Calculated properties

compound; symmetry; case; experiment; functional; computed band gap [eV]
ordered Zn0.5Hg0.5C2N2Se1.5S0.5; P1, no. 1; -; -; HSE; 3.38
LiKHgTe; F-43m; -; -; HSE; 1.70
beta-GaS; -; +3% [11-20] uniaxial strain; unstrained GaS (P63/mmc): band gap 2.5 eV; rSCAN; 1.63
ZrVAl2; P4/mmm; on the lattice of TiVAl2; -; r²SCAN; 0.00